* clean (111) facet of Cu<sub>2</sub>O, ordered monolayer of the alcohol C12H26O (R-OH → RO* + H*, R = dodecyl, H* on a surface anion), molecular coverage 3.23 nm⁻², 1 per periodic cell: r²SCAN+rVV10 on rev-vdW-DF2 geometries (remark: this kind of calculation missed its lab check; such changes were mostly too negative; a non-stoichiometric surface may be more stable; protons moved, so the layer isn't quite the equation's product; includes a rearrangement of the surface) work function shift ΔΦ on coating (vacuum-level step, excluding band bending) -1.98 eV
* bare anatase TiO2(101), ordered monolayer of the sulfonic acid C8H18O3S (R-SO3H → RSO3* + H*, R = octyl, H* on a surface anion), 3.45 molecules per nm², 2 per cell: rev-vdW-DF2 (remark: this kind of calculation missed its lab check; such changes were mostly too negative) work function shift ΔΦ on coating (vacuum-level step, excluding band bending) -0.85 eV
* Cu(111) (clean surface), ordered monolayer of the sulfonic acid C4H10O3S (R-SO3H → RSO3* + ½ H2, R = butyl), molecular coverage 5.21 nm⁻², 2 per periodic cell: optB88-vdW on rev-vdW-DF2 geometries (remark: this kind of calculation missed its lab check; such changes were mostly too negative; noisy by about 0.05 eV) work-function modification Δϕ due to the coating -0.47 eV
* bare Co(0001), ordered monolayer of the alcohol C8H18O (R-OH → RO* + ½ H2, R = octyl), 4.76 molecules per nm², 1 per cell: rev-vdW-DF2 (remark: this kind of calculation missed its lab check; such changes were mostly too negative) work-function modification Δϕ due to the coating -2.07 eV
* W(110) (clean surface), ordered monolayer of the carboxylic acid C11H5F17O2 (R-COOH → RCOO* + ½ H2, R = 1H,1H,2H,2H-perfluorodecyl), molecular coverage 2.83 nm⁻², 1 per periodic cell: BEEF-vdW on rev-vdW-DF2 geometries (remark: this kind of calculation missed its lab check; such changes were mostly too negative) work-function modification Δϕ due to the coating -0.83 eV
* pristine (001) facet of monoclinic-phase WO<sub>3</sub>, ordered monolayer of the carboxylic acid C3H6O2 (R-COOH → RCOO* + H*, R = ethyl, H* on a surface anion), molecular coverage 1.84 nm⁻², 1 per periodic cell: rev-vdW-DF2 (remark: this kind of calculation missed its lab check; such changes were mostly too negative; protons moved, so the layer isn't quite the equation's product) work function shift ΔΦ on coating (vacuum-level step, excluding band bending) -1.43 eV
* pristine (001) facet of monoclinic-phase HfO<sub>2</sub>, ordered monolayer of the carboxylic acid C13H26O2 (R-COOH → RCOO* + H*, R = dodecyl, H* on a surface anion), molecular coverage 3.79 nm⁻², 1 per periodic cell: BEEF-vdW on rev-vdW-DF2 geometries (remark: this kind of calculation missed its lab check; such changes were mostly too negative; includes a rearrangement of the surface) work function shift ΔΦ on coating (vacuum-level step, excluding band bending) -1.75 eV
* bare Ag(111), ordered monolayer of the carboxylic acid C9H18O2 (R-COOH → RCOO* + ½ H2, R = octyl), 3.97 molecules per nm², 2 per cell: optB88-vdW on rev-vdW-DF2 geometries (remark: this kind of calculation missed its lab check; such changes were mostly too negative; noisy by about 0.05 eV) work-function modification Δϕ due to the coating -0.20 eV
* Ru(0001) (clean surface), ordered monolayer of the sulfonic acid C12H26O3S (R-SO3H → RSO3* + ½ H2, R = dodecyl), molecular coverage 4.54 nm⁻², 2 per periodic cell: optB88-vdW on rev-vdW-DF2 geometries (remark: this kind of calculation missed its lab check; such changes were mostly too negative; noisy by about 0.05 eV) work-function modification Δϕ due to the coating -3.00 eV
* pristine α-Al<sub>2</sub>O<sub>3</sub>(0001), ordered monolayer of the carboxylic acid C11H5F17O2 (R-COOH → RCOO* + H*, R = 1H,1H,2H,2H-perfluorodecyl, H* on a surface anion), molecular coverage 3.41 nm⁻², 2 per periodic cell: optB88-vdW on rev-vdW-DF2 geometries (remark: this kind of calculation missed its lab check; such changes were mostly too negative; includes a rearrangement of the surface) work function shift ΔΦ on coating (vacuum-level step, excluding band bending) 0.65 eV
* H-terminated Si(111) (one H per surface Si atom), ordered monolayer of the alkyne C10H18 (Si-H* + R-C≡CH → Si-CH=CHR*, R = octyl), molecular coverage 3.91 nm⁻², 2 per periodic cell: rev-vdW-DF2 (remark: this kind of calculation missed its lab check; such changes were mostly too negative) work function shift ΔΦ on coating (vacuum-level step, excluding band bending) -0.97 eV
* Au(111) (clean surface), ordered monolayer of the phosphonic acid C10H6F17O3P (R-PO(OH)2 → RPO3H* + ½ H2, R = 1H,1H,2H,2H-perfluorodecyl), molecular coverage 3.43 nm⁻², 1 per periodic cell: optB88-vdW on rev-vdW-DF2 geometries (remark: this kind of calculation missed its lab check; such changes were mostly too negative; noisy by about 0.05 eV; without the herringbone reconstruction) work-function modification Δϕ due to the coating 0.90 eV
* hydroxylated α-quartz SiO<sub>2</sub>(0001) (9.7 geminal silanols/nm²), ordered monolayer of the silanetriol C11H26O3Si (O-H* + R-Si(OH)3 → O-Si(OH)2R* + H2O, R = undecyl), molecular coverage 3.25 nm⁻², 2 per periodic cell: optB88-vdW on rev-vdW-DF2 geometries (remark: this kind of calculation missed its lab check; such changes were mostly too negative; the silanes aren't cross-linked; includes a rearrangement of the surface) work function shift ΔΦ on coating (vacuum-level step, excluding band bending) -0.31 eV
* bare Mo(110), ordered monolayer of the phosphonic acid C8H19O3P (R-PO(OH)2 → RPO3H* + ½ H2, R = octyl), 3.58 molecules per nm², 1 per cell: BEEF-vdW on rev-vdW-DF2 geometries (remark: this kind of calculation missed its lab check; such changes were mostly too negative) work-function modification Δϕ due to the coating -1.68 eV
* pristine (-111) facet of monoclinic-phase ZrO<sub>2</sub>, ordered monolayer of the thiol C10H5F17S (R-SH → RS* + H*, R = 1H,1H,2H,2H-perfluorodecyl, H* on a surface anion), molecular coverage 2.25 nm⁻², 1 per periodic cell: rev-vdW-DF2 (remark: this kind of calculation missed its lab check; such changes were mostly too negative) work function shift ΔΦ on coating (vacuum-level step, excluding band bending) 0.56 eV
* clean (100) facet of TiN, ordered monolayer of the phosphonic acid C10H6F17O3P (R-PO(OH)2 → RPO3H* + ½ H2, R = 1H,1H,2H,2H-perfluorodecyl), molecular coverage 3.2 nm⁻², 2 per periodic cell: rev-vdW-DF2 (remark: this kind of calculation missed its lab check; such changes were mostly too negative) work-function modification Δϕ due to the coating 1.59 eV